First-principles data

compound & system & theory & remark & activation free energy at 25 °C (largest rise from the reactants or any earlier minimum) [kJ/mol] & base-10 logarithm of the per-bond Eyring rate in s⁻¹ at 25 °C and a pre-associated etchant concentration of 1 mol L⁻¹ \\
\hline
aqueous cleavage of the Si-O bond of Si(OH)3-OC2H5 (a cluster model of deposited SiO2) by HF with H3O⁺ & 3 additional explicit water molecules, 1 M preassociated etchant, associative pathway & r²SCAN-D4/SMD//B3LYP-D4 & this method missed its lab check & 55.1 & 3.1 \\
aqueous-phase oxidation of the Ge-Ge bond of GeH(GeH3)2-GeH3 (Ge cluster model) by PAA + HF & +3 explicit H2O, [preassociated etchant] = 1 M, one-step oxidation & ωB97M-V/SMD//B3LYP-D4 & this method missed its lab check; B3LYP-D4 and ωB97M-V disagree, so the saddle may be misplaced; probably too high, as this functional overestimates saddles with a long O-O bond; ωB97M-V's barriers for Ge and SiGe are far above those from measured etch rates & 146.5 & -12.9 \\